PBE run on Hf2MgN3I in P4/mmm, No. 123, (110) facet, 4.5 Å slab finished: surface energy = 0.40 J/m²
PBEsol run on Cr2SbTe in P-6m2, No. 187, (11-20) facet, 8.0 Å slab finished: surface energy = 0.94 J/m²
MACE-MPA-0 (machine-learned potential) run on NiPdSi2 in Pmn21, No. 31, (010) facet, 10.7 Å slab finished: surface energy = 1.54 J/m²
LDA run on orthorhombic IrSi, (001) facet, 6.3 Å slab (remark: doubtful: it includes the strain energy of another functional's geometry) finished: surface energy = 2.73 J/m²
LDA run on MgGeO3 in C2/m, No. 12, (001) facet, 12.5 Å slab (remark: doubtful: it includes the strain energy of another functional's geometry) finished: surface energy = 0.92 J/m²
PBE run on beta-RuP4 in P-1, No. 2, (001) facet, 18.8 Å slab finished: surface energy = 1.40 J/m²
PBE run on NbYN2S in P-6m2, No. 187, (11-20) facet, 7.3 Å slab (remark: doubtful: it includes the strain energy of another functional's geometry) finished: surface energy = 0.70 J/m²
PET-MAD-S 1.6 (machine-learned potential) run on SnCdPAs in R3m, No. 160, (11-20) facet, 4.2 Å slab finished: surface energy = 0.50 J/m²
PBEsol run on CuPbSrO3 in Imm2, No. 44, (100) facet, 3.5 Å slab finished: surface energy = 0.46 J/m²
PET-OMat-S (machine-learned potential) run on Ni3Pd2 in Immm, No. 71, (001) facet, 19.9 Å slab finished: surface energy = 1.60 J/m²
WC run on L10 CuAu, (110) facet, 4.0 Å slab (remark: doubtful: it includes the strain energy of another functional's geometry) finished: surface energy = 1.36 J/m²
r2SCAN+rVV10 run on MnLaSi2 in Cmcm, No. 63, (001) facet, 6.0 Å slab (remark: doubtful: it includes the strain energy of another functional's geometry) finished: surface energy = 1.46 J/m²
PBEsol run on BiSb in P2/c, No. 13, (001) facet, 9.6 Å slab finished: surface energy = 0.33 J/m²
PBE run on beta-cristobalite SiO2 in I-42d, No. 122, (110) facet, 12.5 Å slab finished: surface energy = 1.90 J/m²; vs experimental value: SiO2 (phase not stated): mean surface energy = 0.287 J/m²
PET-OMat-S (machine-learned potential) run on YB4 in P4/mbm, No. 127, (100) facet, 3.5 Å slab finished: surface energy = 1.86 J/m²
LDA run on ZrO2 in Pca21, No. 29, (100) facet, 5.3 Å slab (remark: doubtful: it includes the strain energy of another functional's geometry) finished: surface energy = 1.58 J/m²; vs experimental value: ZrO2 (monoclinic, P21/c): mean surface energy = 2.9 J/m² (surface enthalpy, hydrated surface, averaged over facets, calorimetry on nanoparticles)